PBEsol run on La2Pd2PAsO2 (P4mm) finished: mean atomic volume = 17.7 Å3/atom
PBEsol run on Mg4Cu2Zn (R-3m) finished: mean atomic volume = 17.3 Å3/atom
PBEsol run on Sn4Cd2Te5S (Cmmm) finished: mean atomic volume = 28.9 Å3/atom
HSE06 run on SnGePt2O8 (Immm) finished: mean atomic volume = 10.7 Å3/atom
r2SCAN run on H8N2ClF (F-43m) finished: mean atomic volume = 7.7 Å3/atom
r2SCAN+SOC run on TiV3Mo4Pd4 (I4mm) finished: mean atomic volume = 14.8 Å3/atom
HSE06 run on Cs2Tl3I5 (C2/m) finished: mean atomic volume = 51.5 Å3/atom
r2SCAN run on Hf8B5C3 (I4/mmm) finished: mean atomic volume = 13.4 Å3/atom